crystal; theory; result
Zr5Si3–GaSb (100) interface; r2SCAN meta-GGA; interfacial energy 0.42 J/m^2
SrSi–Si (111) interface, with Ti segregation; r2SCAN meta-GGA; interfacial energy 0.40 J/m^2
Ag/Ni; r2SCAN meta-GGA; "interfacial energy 0.828 J/m^2; work of separation W_sep 2.211 J/m^2"
Ni2In3–AlN (000-1) interface; r2SCAN meta-GGA; interfacial energy 2.15 J/m^2
TiGe2 on AlP(001); r2SCAN meta-GGA; interfacial energy 1.13 J/m^2
BeCu–GaAs (110) interface; r2SCAN meta-GGA; interfacial energy 1.37 J/m^2
Ta5Si3–c-BN (110) interface; r2SCAN meta-GGA; interfacial energy 4.03 J/m^2
PdCu3–β-Ga2O3 (-201) interface; r2SCAN meta-GGA; interfacial energy 1.69 J/m^2
ZrSi–In2AsP (001) interface; r2SCAN meta-GGA; interfacial energy 0.37 J/m^2
TiCo2Ga–β-Ga2O3 (001) interface; r2SCAN meta-GGA; interfacial energy 0.63 J/m^2
Zn on Si(111); r2SCAN meta-GGA; interfacial energy 0.75 J/m^2
CaGe2–AlN (0001) interface; r2SCAN meta-GGA; interfacial energy 1.36 J/m^2